Crystal, Symmetry, System, Method, Maximum directional lattice thermal conductivity at 600 K from the Boltzmann transport equation with r2SCAN [W/m-K], "Isotopically pure average lattice thermal conductivity at 600 K (r2SCAN, BTE) [W/m-K]", "Four-phonon contribution to the total scattering rate of heat-carrying phonons at 600 K (BTE, r2SCAN) [%]", "Phonon mean-free-path at a normalised accumulated thermal conductivity of 0.5 at 600 K (Peierls–Boltzmann equation, r²SCAN) [nm]"
ZrO2, Pbcn, temperature: 600, r2SCAN, 4.80, 4.11, 8, 6.4